crystal; symmetry; case; theory; remark; result
rhombohedral LaAlO3; -; point defect Pd_Al; HSE06 hybrid DFT; -; "highest stable charge 1 e; lowest stable charge -3 e"
Al4Sb3As; P-43m; interstitial Zn, an ordered alloy; r²SCAN+rVV10 with HSE06 band edges; "a further charge may be stable; a charge may not be stable; a lower state may be missing"; highest stable charge 2 e
wurtzite CdS; P63mc; I on S's site; r²SCAN+rVV10 with HSE06 band edges; this method missed its lab check; "highest stable charge 1 e; lowest stable charge 0.00 e"
MgZnO2; Pmc2_1; point defect Na_Zn, ordered phase of the alloy; HSE06 hybrid DFT; "a charge may not be stable; a further charge may be stable; not checked against measurements"; highest stable charge 1 e